Computed values

- BaH4O3 (Pmc21), neutral H vacancy (site 3 of 3), 32-atom cell: vdW-DF computed highest occupied to lowest unoccupied eigenvalue gap 1.146 eV
- RuAl₂ (I4/mmm), Pd_Al defect, substitution level 1/18: hybrid DFT (HSE06) computed highest occupied to lowest unoccupied eigenvalue gap 0.000 eV
- Ag₈SF₆ (R3̄), O_F defect, substitution level 1/12: DFT (LDA) computed highest occupied to lowest unoccupied eigenvalue gap 0.000 eV
- Ge3Si (P21/m): optPBE-vdW computed highest occupied to lowest unoccupied eigenvalue gap 0.000 eV